the reaction of SiF₃-SiH₃ (a silicon cluster model) with H₃O⁺ in water that hydrolyzes the Si–Si bond (1 M etchant, 3 more waters treated explicitly, associative channel) was studied in DLPNO-CCSD(T)/CBS//B3LYP-D4 plus ωB97M-V/SMD solvation (remark: this method missed its lab check; probably too high, as the hydronium must stay beside the bond), where its ΔG of the reactant complex vs. separated reactants (25 °C) equals 40.6 kJ/mol, its G_rel of the Si–O bond-forming, H-transfer transition state TS1 (25 °C, zero at separated reactants) equals 105.3 kJ/mol, its free energy ΔG of the reaction intermediate referenced to infinitely separated reactants (adduct, 25 °C) equals 78.0 kJ/mol, its TS2 free energy referenced to the infinitely separated reactants (Si–Si bond rupture and H transfer, 25 °C) equals 185.0 kJ/mol and its ΔG of the product complex vs. separated reactants (25 °C) equals -56.6 kJ/mol.
Within RPBE//rev-vdW-DF2, the reaction Hf(N(CH3)2)4(NH2)* → Hf(HN(CH3)2)(N(CH3)2)3(NH)* on Hf/N-terminated HfN(100) (remark: this method puts whole depositions too far uphill) is found to have a ΔE_r (each adsorbed species calculated separately) of 0.08 eV.
a-Sn-Zn-O (Sn:Zn = 1:2) containing an H_i defect (154-atom cell, configuration 1) was studied in HSE06 (relaxed in HSE06) + transition-state theory with r2SCAN prefactors (remark: a learned potential made the glass; the activation energy is too high, to judge by measurements on In-Ga-Zn oxides), where its log10 of the defect diffusivity in cm²/s, charge +1, 100 °C equals -18.4, its log10 of the defect diffusivity in cm²/s, charge +1, 200 °C equals -15.1, its log10 of the defect diffusivity in cm²/s, charge +1, 300 °C equals -13.0 and its log10 of the defect diffusivity in cm²/s, charge +1, 400 °C equals -11.5.
The P vacancy at the P-core 30° Shockley partial in InP (#216) (Burgers vector 1/6⟨112⟩, line along ⟨110⟩, glide plane (111), core structure: glide set, with its core atoms paired along the line, one defect per 16.7 Å of line) was studied in HSE06 on r2SCAN geometries (remark: not checked against measurements; includes the potential of a charged line, which depends on the cell), where its (+1/-1) transition level above the bulk valence band maximum for the defect at the dislocation core equals 0.60 eV.
the aqueous oxidation of the Si-Sb bond of SiH2(OH)-SbH2 (a cluster model of antimony-doped silicon) by H2O2 with HCl (3 further explicit waters, etchant at 1 mol/L, its parts already together, multistep oxidation) was studied in ωB97M-V/C-PCM//B3LYP-D4 (remark: this method missed its lab check; the change with temperature is unreliable; probably too high, as this functional overestimates saddles with a long O-O bond), where its base-10 logarithm of the per-bond Eyring rate in s⁻¹ at 80 °C and a pre-associated etchant concentration of 1 mol L⁻¹ equals -2.7.
the third transition state in the aqueous cleavage of the Zr-O bond of ZrF3-OSi(OH)3 (a cluster model of a silicate of Zr) by HF (3 further explicit waters, etchant at 1 mol/L, a path on which the metal first binds the new group; at this point: Zr-O breaks) was studied in ωB97M-V/SMD//B3LYP-D4, where its Zr(central)–O(leaving) Wiberg index equals 0.09, its IAO atomic charge at the Zr centre equals 1.91 e and its IAO-derived partial atomic charge on the O being displaced equals -0.90 e.
Within HISS, the point defect Re(Al) in α-Al₂O₃ (#167) (net magnetization 3 μB (q = +1), 2 μB (q = 0)) (remark: this method missed its lab check) is found to have a (1+/0) level relative to the valence band maximum of 5.34 eV and a (1+/0) level's depth below the conduction band minimum of 4.11 eV.
Within PBEsol ΔSCF on r2SCAN geometries, Te on As's site next to a vacancy of Al in zinc-blende AlAs (F-43m) (charge -2, atom: As with 3 Al at 2.40 to 2.41 Å, 2.3 Å from the defect) (remark: such values missed their lab check; one k-point can split like atoms by about 0.3 eV) is found to have an As 3d core-level shift (CLS) referenced to the ideal bulk crystal of -1.35 eV.